Computed values

compound; space group; method; remark; energy relative to the Cmcm structure [meV/atom]
ZrSi2; Fddd; PET-OMat-S (machine-learned potential); -; 94.90
TiFeO3; R3c; revTPSS; doubtful: it includes the strain energy of another functional's geometry; -68.88
orthorhombic germanium(II) sulfide; -; rev-vdW-DF2; -; -39.99
hafnium disilicide; Fm-3m, cubic; optB88-vdW; doubtful: it includes the strain energy of another functional's geometry; 748.0